Computed values

According to HSE, tetragonal Cs2SrMnI4Br2 (No. 139) has a D_calc of 4.142 g/cm3, an average nearest-neighbour interatomic distance of 3.107 angstrom, a lattice constant a of 8.755 angstrom, a unit cell dimension c of 11.25 angstrom, an average distance between Br and its 2 nearest neighbours of 2.813 angstrom and an average distance between I and its 2 nearest neighbours of 3.095 angstrom.
At the r²SCAN level, cubic Zr4CN3 (No. 221) shows a D_calc of 7.069 g/cm3, an average nearest-neighbour interatomic distance of 2.308 angstrom, a lattice constant a of 4.617 angstrom and a mean bond length between the C site and its 6 nearest neighbours of 2.308 angstrom.